First-principles data

crystal & symmetry & case & functional & result \\
\hline
ordered ZrGe$_{0.5}$Si$_{0.5}$Se & #115 & - & r²SCAN & density 6.44 g/cm³; energy above competing phases 5 meV/atom; cohesive energy 5.35 eV/atom; states at Fermi level 0.10 per eV per atom \\
Hg4Zn3BeSe8 & P1 & - & r2SCAN+rVV10 & shear modulus 21 GPa; Young's modulus 58 GPa \\
S$_3$SbTl$_3$ & #160 & - & r2SCAN+rVV10 & volume 27.9 Å³/atom \\
SnTaS$_3$ (tin tantalum sulfide) & #1 & - & r2SCAN+rVV10 & largest atomic moment 0.26 μB; magnetisation 0.00 T; size of the spin polarisation at Fermi level 0.00 %; lead of parallel spins over the best other order -11 meV per magnetic atom \\
Cu$_6$MgO$_8$ (copper magnesium oxide) & #225 & neutral O monovacancy & r²SCAN & change of the net moment by a vacancy -0.71 μB \\
Ba$_3$Mo$_3$O$_{20}$Rb$_2$Re$_2$ & #88 & - & r²SCAN & bulk modulus 43 GPa \\
LiNbO2 & R3m & - & r²SCAN & shear modulus 83 GPa; Young's modulus 213 GPa \\
AlCdSbTe & #31 & - & r2SCAN+rVV10 & net magnetic moment 0.00 μB/atom \\
ordered GeTa$_{0.5}$Nb$_{1.5}$Te$_4$ & #1 & - & r2SCAN+rVV10 & bulk modulus 39 GPa \\
PdPtBi$_2$Sb$_2$ (palladium platinum bismuth antimonide) & #4 & - & r²SCAN & formation energy -0.32 eV/atom \\
Be2B2O5 & C2 & - & HSE & net magnetic moment 0.00 μB/atom \\
Sc$_6$Ti$_{21}$C$_{26}$ (scandium titanium carbide) & #225 & (311) surface & r²SCAN & surface energy 2.23 J/m2 \\